Computed values

PET-OMAD-S (machine-learned potential) predicts that C3Mo2Ti in I4/mmm, no. 139 has a G_VRH of 151.4 GPa, a VRH Young's modulus of 387.7 GPa, a second-order elastic constant C11 of 495.4 GPa, a second-order elastic constant C12 of 255.7 GPa, a second-order elastic constant C13 of 141.5 GPa and a second-order elastic constant C33 of 583.4 GPa.
SevenNet-0 (machine-learned potential) gives Ba4H4SeTe in Cmmm, no. 65 a G_VRH of 12.22 GPa, a VRH Young's modulus of 32.78 GPa, a highest phonon frequency at q = 0 for the cell used in the calculation of 782.9 cm^-1, a ΔE_mix vs. I4/mmm Ba2TeH2 and I4/mmm Ba2SeH2 of 4.076 meV/atom, an isotropic Poisson ratio (VRH) of 0.342 and a polycrystalline longitudinal sound velocity of 3.283 km/s.
MACE-MPA-0 (machine-learned potential) gives MnCo3Ni in Cm a G_VRH of 89.96 GPa, a VRH Young's modulus of 226.1 GPa, a highest phonon frequency at q = 0 for the cell used in the calculation of 223.9 cm^-1, a ΔE_mix vs. I4/m MnNi4 and I4/m MnCo4 of 11.35 meV/atom, an isotropic Poisson ratio (VRH) of 0.257 and a polycrystalline longitudinal sound velocity of 5.665 km/s.
Stillinger-Weber (force field) predicts that Cd2S2TeZn in Imm2, no. 44 has a G_VRH of 32.85 GPa, a VRH Young's modulus of 84.26 GPa, an isotropic Poisson ratio (VRH) of 0.282, a polycrystalline longitudinal sound velocity of 4.587 km/s, a shear sound speed (polycrystalline) of 2.526 km/s and an elastic-constant Debye temperature T_D of 283.3 K.
DFT-PBEsol predicts that Br3CdCl3KSb in P1, no. 1 has a G_VRH of 4.94 GPa, a VRH Young's modulus of 13.18 GPa, a highest phonon frequency at q = 0 for the cell used in the calculation of 224.9 cm^-1, a ΔE_mix vs. P312 KCdSbCl6 and P312 KCdSbBr6 of -0.297 meV/atom, an isotropic Poisson ratio (VRH) of 0.335 and a polycrystalline longitudinal sound velocity of 2.381 km/s.
MACE-MPA-0 (machine-learned potential) gives Ge2Ni4PdPt3Si2 in I4mm, no. 107 a G_VRH of 35.59 GPa, a VRH Young's modulus of 100.1 GPa, a highest phonon frequency at q = 0 for the cell used in the calculation of 405.2 cm^-1, a ΔE_mix vs. P4mm Pt2Ni2GeSi and P4mm Pd2Ni2GeSi of -3.748 meV/atom, an isotropic Poisson ratio (VRH) of 0.406 and a polycrystalline longitudinal sound velocity of 4.396 km/s.
PET-OMat-S (machine-learned potential) predicts that TiCr2CN2 in P3m1 has a G_VRH of 218.0 GPa, a VRH Young's modulus of 535.9 GPa, a second-order elastic constant C11 of 586.0 GPa, a second-order elastic constant C12 of 175.1 GPa, a second-order elastic constant C13 of 163.6 GPa and a second-order elastic constant C33 of 820.8 GPa.
PET-OMAD-S (machine-learned potential) gives GeSnSr4 in R-3m, no. 166 a G_VRH of 14.36 GPa, a VRH Young's modulus of 36.43 GPa, a second-order elastic constant C11 of 43.66 GPa, a second-order elastic constant C12 of 16.35 GPa, a second-order elastic constant C13 of 18.07 GPa and a second-order elastic constant C33 of 43.31 GPa.
DFT-PBEsol gives HfN2OTi in I4mm, no. 107 a G_VRH of 43.54 GPa, a VRH Young's modulus of 120.3 GPa, a second-order elastic constant C11 of 209.3 GPa, a second-order elastic constant C12 of 157.2 GPa and a second-order elastic constant C13 of 130.8 GPa.
PET-MAD-S 1.6 (machine-learned potential) gives Cd3HgSe2Te2 in Amm2, no. 38 a G_VRH of 12.99 GPa, a VRH Young's modulus of 35.33 GPa, an isotropic Poisson ratio (VRH) of 0.360, a polycrystalline longitudinal sound velocity of 3.109 km/s, a shear sound speed (polycrystalline) of 1.455 km/s and an elastic-constant Debye temperature T_D of 153.3 K.
MACE-MPA-0+D3(BJ) (machine-learned potential) predicts that Ca2Se3Sr in P-3m1, no. 164 has a G_VRH of 33.52 GPa, a VRH Young's modulus of 82.88 GPa, a second-order elastic constant C11 of 94.34 GPa, a second-order elastic constant C12 of 27.92 GPa, a second-order elastic constant C13 of 34.88 GPa and a second-order elastic constant C33 of 87.37 GPa.
PET-OMAD-S (machine-learned potential) gives TaNbN2 in P-62m a G_VRH of 195.6 GPa, a VRH Young's modulus of 484.1 GPa, a second-order elastic constant C11 of 539.7 GPa, a second-order elastic constant C12 of 180.3 GPa, a second-order elastic constant C13 of 159.6 GPa and a second-order elastic constant C33 of 703.3 GPa.
PET-OMat-S+D3(BJ) (machine-learned potential) gives F3Na3O3W in R3, no. 146 a G_VRH of 25.78 GPa, a VRH Young's modulus of 66.10 GPa, a second-order elastic constant C11 of 92.26 GPa, a second-order elastic constant C12 of 39.25 GPa, a second-order elastic constant C13 of 32.53 GPa and a second-order elastic constant C33 of 68.49 GPa.
MACE-MPA-0 (machine-learned potential) predicts that Hf4AlSiC2 in P-6m2 has a G_VRH of 95.98 GPa, a VRH Young's modulus of 237.3 GPa, a second-order elastic constant C11 of 266.2 GPa, a second-order elastic constant C12 of 89.32 GPa, a second-order elastic constant C13 of 92.87 GPa and a second-order elastic constant C33 of 267.2 GPa.
DFT-PBEsol gives Ba2Sb2Sr in P-3m1, no. 164 a G_VRH of 12.47 GPa, a VRH Young's modulus of 32.73 GPa, a second-order elastic constant C11 of 47.75 GPa, a second-order elastic constant C12 of 26.34 GPa and a second-order elastic constant C13 of 17.41 GPa.
PET-OMat-S (machine-learned potential) predicts that MoPd2Si3Zr3 in Amm2, no. 38 has a G_VRH of 79.55 GPa, a VRH Young's modulus of 204.4 GPa, an isotropic Poisson ratio (VRH) of 0.285, a polycrystalline longitudinal sound velocity of 5.996 km/s, a shear sound speed (polycrystalline) of 3.289 km/s and an elastic-constant Debye temperature T_D of 426.9 K.
PET-MAD-S 1.6+D3(BJ) (machine-learned potential) predicts that NaAlP2S6 in C2 has a G_VRH of 17.94 GPa, a VRH Young's modulus of 44.89 GPa, a highest phonon frequency at q = 0 for the cell used in the calculation of 545.1 cm^-1 and an isotropic Poisson ratio (VRH) of 0.251.
PET-OMat-S (machine-learned potential) gives Ge3HfPt2 in Pm, no. 6 (remark: doubtful: it relaxed to a cell whose proportions differ from the given one's by over 8%) a G_VRH of 19.29 GPa, a VRH Young's modulus of 54.41 GPa, an isotropic Poisson ratio (VRH) of 0.410, a polycrystalline longitudinal sound velocity of 3.369 km/s, a shear sound speed (polycrystalline) of 1.316 km/s and an elastic-constant Debye temperature T_D of 164.9 K.
PET-OMat-S (machine-learned potential) predicts that CrRbSTe in Cm, no. 8 has a G_VRH of 18.97 GPa, a VRH Young's modulus of 48.89 GPa, a highest phonon frequency at q = 0 for the cell used in the calculation of 278.8 cm^-1, a ΔE_mix vs. R3m RbCrS2 and R3m RbCrTe2 of 51.44 meV/atom, an isotropic Poisson ratio (VRH) of 0.288 and a polycrystalline longitudinal sound velocity of 3.727 km/s.
SevenNet-l3i5 (machine-learned potential) gives Cd4MgSe5 in R-3m, no. 166 a G_VRH of 27.57 GPa, a VRH Young's modulus of 72.34 GPa, a second-order elastic constant C11 of 101.7 GPa, a second-order elastic constant C12 of 45.18 GPa, a second-order elastic constant C13 of 45.76 GPa and a second-order elastic constant C33 of 100.4 GPa.
SevenNet-0 (machine-learned potential) gives AuGe2InO6 in R3, no. 146 a G_VRH of 46.81 GPa, a VRH Young's modulus of 122.7 GPa, a second-order elastic constant C11 of 225.5 GPa, a second-order elastic constant C12 of 109.2 GPa, a second-order elastic constant C13 of 52.67 GPa and a second-order elastic constant C33 of 140.1 GPa.
PET-OMat-S (machine-learned potential) predicts that GaIn3N5Sc in R3m, no. 160 has a G_VRH of 56.59 GPa, a VRH Young's modulus of 148.0 GPa, a second-order elastic constant C11 of 219.6 GPa, a second-order elastic constant C12 of 88.07 GPa, a second-order elastic constant C13 of 72.88 GPa and a second-order elastic constant C33 of 249.2 GPa.
DFT-PBEsol predicts that AsPtSc in F-43m, no. 216 has a G_VRH of 48.78 GPa, a VRH Young's modulus of 130.2 GPa, a second-order elastic constant C11 of 177.3 GPa, a second-order elastic constant C12 of 108.0 GPa, a second-order elastic constant C44 of 61.34 GPa and an isotropic Poisson ratio (VRH) of 0.335.
PET-OMat-S (machine-learned potential) predicts that As4CoRh3 in Pm, no. 6 has a G_VRH of 58.73 GPa, a VRH Young's modulus of 156.2 GPa, a highest phonon frequency at q = 0 for the cell used in the calculation of 269.4 cm^-1, a ΔE_mix vs. Pnma RhAs and Pnma CoAs of 15.12 meV/atom, an isotropic Poisson ratio (VRH) of 0.330 and a polycrystalline longitudinal sound velocity of 5.068 km/s.
DFT-PBEsol gives As2BaSr in P-6m2, no. 187 a G_VRH of 21.76 GPa, a VRH Young's modulus of 55.12 GPa, a second-order elastic constant C11 of 72.05 GPa, a second-order elastic constant C12 of 36.31 GPa, a second-order elastic constant C13 of 20.50 GPa and a second-order elastic constant C33 of 60.42 GPa.
PET-MAD-S 1.6+D3(BJ) (machine-learned potential) gives HfIrLiSn in F-43m, no. 216 a G_VRH of 60.69 GPa, a VRH Young's modulus of 159.3 GPa, a second-order elastic constant C11 of 189.7 GPa, a second-order elastic constant C12 of 117.5 GPa, a second-order elastic constant C44 of 86.01 GPa and an isotropic Poisson ratio (VRH) of 0.312.
DFT-PBEsol gives LiSr2AsO in P4/mmm a G_VRH of 43.92 GPa, a VRH Young's modulus of 104.9 GPa, a second-order elastic constant C11 of 130.0 GPa, a second-order elastic constant C12 of 27.61 GPa, a second-order elastic constant C13 of 27.57 GPa and a second-order elastic constant C33 of 94.86 GPa.
PET-OMat-S (machine-learned potential) gives In2Al3P2Sb3 in R3m a G_VRH of 26.01 GPa, a VRH Young's modulus of 66.64 GPa, a second-order elastic constant C11 of 86.61 GPa, a second-order elastic constant C12 of 32.10 GPa, a second-order elastic constant C13 of 29.42 GPa and a second-order elastic constant C33 of 102.7 GPa.
PET-OMAD-S (machine-learned potential) predicts that Al3CoPd2 in P-3m1, no. 164 has a G_VRH of 41.67 GPa, a VRH Young's modulus of 115.2 GPa, a highest phonon frequency at q = 0 for the cell used in the calculation of 319.1 cm^-1, a ΔE_mix vs. Pm-3m PdAl and Pm-3m CoAl of 65.09 meV/atom, an isotropic Poisson ratio (VRH) of 0.383 and a polycrystalline longitudinal sound velocity of 5.441 km/s.
PET-OMat-S (machine-learned potential) gives Pb5SeTe4 in C2/m, no. 12 a G_VRH of 17.58 GPa, a VRH Young's modulus of 45.42 GPa, an isotropic Poisson ratio (VRH) of 0.292, a polycrystalline longitudinal sound velocity of 2.759 km/s, a shear sound speed (polycrystalline) of 1.495 km/s and an elastic-constant Debye temperature T_D of 152.8 K.
PET-OMat-S (machine-learned potential) predicts that TiZn2Ga in P4/mmm has a G_VRH of 59.90 GPa, a VRH Young's modulus of 148.8 GPa, a second-order elastic constant C11 of 161.8 GPa, a second-order elastic constant C12 of 76.15 GPa, a second-order elastic constant C13 of 56.99 GPa and a second-order elastic constant C33 of 162.1 GPa.
DFT-PBEsol predicts that NaAgSe in F-43m has a G_VRH of 18.25 GPa, a VRH Young's modulus of 48.25 GPa, a second-order elastic constant C11 of 67.46 GPa, a second-order elastic constant C12 of 34.03 GPa, a second-order elastic constant C44 of 19.35 GPa and an isotropic Poisson ratio (VRH) of 0.322.